HfZrSn4S12, sheet, +4% uniaxial strain along a shortest lattice vector, other dimensions held | GGA-PBE | electron affinity: 5.7 eV
Sn<sub>2</sub>S<sub>3</sub>Se, free-standing 2D crystal | HSE06@PBE (remark: doubtful) | electron affinity: 4.9 eV